| crystal | system | functional | remark | initial-state O 1s core-level shift (CLS) from the mean O binding energy in the defect-free film [eV] | O 1s BE shift (initial state only, same atom, defective minus pristine) [eV] |
|---|---|---|---|---|---|
| amorphous InGaZnO$_{4}$ with a low mass density of 5.24 g cm⁻³ | O atom (neighbours Ga at 1.89 Å (which has 4 O), Ga at 2.00 Å (3 O), In at 2.16 Å (5 O); 2.86 Å from the defect) at an O vacancy (charge 0; the missing O was bonded to 1 Ga and 2 Zn; nearest metals Ga at 1.4 Å, Zn at 1.6 Å, Zn at 2.4 Å, Zn at 3.2 Å and In at 3.5 Å) | r²SCAN | not checked against measurements; a learned potential made the glass; with the core hole its sign may differ | 0.14 | -0.34 |